r2SCAN run on MgHfNi (P-62m) finished: theoretical density = 8.620 g/cm^3, average nearest-neighbor distance ⟨dNN⟩ = 2.622 Å, a = 7.068 Å, unit-cell edge length c = 3.493 Å, average distance d_avg from Hf to the 11 nearest atoms = 2.928 Å
PET-OMat-S (machine-learned potential) run on Mg4PdBi (C2/c), (001) surface, 5.3 Å film finished: γ_surf = 0.66 J/m^2
HSE06 run on Ca4InSb (P4/mmm), Cd substituting for Sb, 1 in 4 finished: energy of substitution = 3.17 eV
LDA run on IrRh2Ni2Al5 (R3m) (remark: doubtful: it includes the strain energy of another functional's geometry) finished: ΔHf = -0.89 eV atom⁻¹
LDA run on SnTe (Pnma), Ge substituting for Sn, 1 in 16 (remark: doubtful: it includes the strain energy of another functional's geometry) finished: energy of substitution = 0.45 eV
r2SCAN run on ordered Al₀.₇₅Ga₀.₂₅Sb₀.₇₅As₀.₂₅ (R3m, rhombohedral), substitutional Sn on the Ga site, 1 out of 4 finished: calculated max. energy gap near EF = 0.397 eV, calculated E_LUMO − E_HOMO = 0.000 eV
HISS run on V4O3F5 (Imm2), Ti substituting for V (next to 3 F and 3 O), 1 in 12 finished: net magnetic moment of the simulation cell (spin only) = 26 Bohr magnetons
HSE06 run on Al4 Cu1 Mo1 (P4/mmm, tetragonal), substitutional Cr on the Mo site, 1 out of 4 (remark: doubtful) finished: net magnetic moment of the simulation cell (spin only) = 0.986 Bohr magnetons
PET-OMat-S (machine-learned potential) run on Al1 Cu12 Sn3 (P-6m2, hexagonal) finished: ΔHf = -0.04 eV atom⁻¹
SCAN+rVV10 run on Rb2KTcO4 (I-4), (100) surface, 9.5 Å film (remark: doubtful: it includes the strain energy of another functional's geometry) finished: γ_surf = 0.46 J/m^2
r2SCAN+rVV10 run on N4 Nb1 Ta2 V1(11-20) surface (P-6m2, hexagonal), 5.8 Å thick layer finished: WF = 4.31 eV
PET-OMat-S (machine-learned potential) run on Ge3 P4 Ru1 Sn1 (P1, triclinic) finished: shear sound speed (polycrystalline) = 3.338 km s⁻¹, Debye temperature ΘD from the average sound velocity = 408.5 K
HSEsol run on Au1 Mg1 Pd1 Zn1 (F-43m, cubic) finished: calculated bandgap = 0.00 eV
r2SCAN run on Ti2MnIn (P4/mmm), Tl substituting for In, 1 in 8 finished: electronic DOS in a window of about ±0.4 eV centered on the Fermi energy = 0.532 states/eV per atom
r2SCAN run on Hf1 Ni6 Sb1 (P4/mmm, tetragonal), substitutional Ta on the Hf site, 1 out of 4 finished: a = 3.694 Å, unit-cell edge length c = 7.336 Å, average distance from the dopant site to its 12 nearest neighbors = 2.569 Å, volumetric strain based on volume per atom = -0.520 %
OFR2 run on Ir1 La4 Ru1 (Cmmm, orthorhombic) (remark: doubtful: it includes the strain energy of another functional's geometry) finished: ΔHf = -0.46 eV atom⁻¹
EAM (force field) run on Al1 Co1(001) surface (P2₁3, cubic), 6.8 Å thick layer finished: γ_surf = 2.63 J/m^2
PBEsol run on Al4 La1 (Immm, orthorhombic), substitutional Hf on the La site, 1 out of 5 finished: energy of substitution = 2.43 eV
r2SCAN run on Ni3AuSn6 (R-3m), (11-20) surface, 4.3 Å film (remark: doubtful) finished: electronic DOS in a window of about ±0.2 eV centered on the Fermi energy = 0.509 states/eV per atom
HSE06 run on Fe1 Ge1 K2 Te4 (I-42m, tetragonal) (remark: doubtful: the cell isn't fully relaxed) finished: calculated max. energy gap near EF = 0.934 eV, calculated E_LUMO − E_HOMO = 0.934 eV, max. atomic spin moment ms = 3.667 Bohr magnetons
PBEsol run on CdIn4P4Se (R3m), (11-20) surface, 8.4 Å film finished: calculated bandgap = 1.21 eV
HISS run on Co1 P1 Ti1(001) surface (Pnma, orthorhombic), 13.5 Å thick layer finished: calculated bandgap = 0.00 eV
r2SCAN run on Au5 In1 Sb2 (P2₁/m, monoclinic), substitutional Cd on the In site, 1 out of 4 finished: electronic DOS in a window of about ±0.4 eV centered on the Fermi energy = 0.345 states/eV per atom
rMS-RPBEl run on N7 Ti4 V1 Zr2 (Imm2, orthorhombic) finished: electronic DOS in a window of about ±0.4 eV centered on the Fermi energy = 0.466 states/eV per atom
HSE06 run on Ca3 Sn1(10-11) surface (P6₃/m, hexagonal), 12.4 Å thick layer finished: calculated bandgap = 0.00 eV
optB88-vdW run on ordered Ti₅Ta₀.₅Nb₀.₅ (C2/m, monoclinic) (remark: doubtful: it includes the strain energy of another functional's geometry) finished: ΔHf = 0.07 eV atom⁻¹
MACE-MPA-0 (machine-learned potential) run on Co9 Mo1 Ta2 (P-3m1, trigonal) finished: C44 = 105.9 GPa, Poisson's ratio from the Hill-averaged bulk and shear moduli = 0.280, longitudinal wave velocity of the polycrystalline aggregate = 5.826 km s⁻¹, shear sound speed (polycrystalline) = 3.223 km s⁻¹, Debye temperature ΘD from the average sound velocity = 467.1 K
HSE06 run on T2-Ta5B2Si (I4/mcm), neutral Si-on-B antisite, 32-atom cell, from the pure elements (remark: doubtful: it includes the strain energy of another functional's geometry) finished: defect formation enthalpy ΔHf = 0.45 eV
r2SCAN run on Ag3 Pd2 Pt1 (P-3m1, trigonal), neutral Pt on the Ag site, 36-site supercell finished: mean radial shift ⟨Δr⟩ of the defect's first neighbours (negative if inward) = -0.018 Å, maximum atomic displacement in the host lattice = 0.054 Å
HISS run on Al1 Ge1 Te3 (P-31m, trigonal), sheet, 1-layer slab finished: electron affinity (EA) = 3.72 eV
MACE-MPA-0 (machine-learned potential) run on In1 Li1 O7 P2 (P2₁, monoclinic), substitutional Mg on the Li site, 1 out of 6 (remark: doubtful: the cell isn't fully relaxed) finished: energy of substitution = -0.96 eV
PET-OMAD-S (machine-learned potential) run on K2NaH3Cl6 (C2/m) finished: atomic volume = 27.6 Å³/atom